DFT results

Calculations on ordered Mg0.5Zn0.5S [#33] (wavelength: 1064) with at 1064 nm, r2SCAN carried to HSE06's gap by Miller's rule yield a highest phase-matchable effective SHG coefficient at 1064 nm of 0.00 pm/V, a nonlinear optical figure of merit d²/n³ for phase matching at 1064 nm of 0.00 pm²/V², a powder SHG coefficient at 1064 nm of 1.91 pm/V and a max. d_SHG (all polarizations parallel, λ = 1064 nm) of 3.48 pm/V.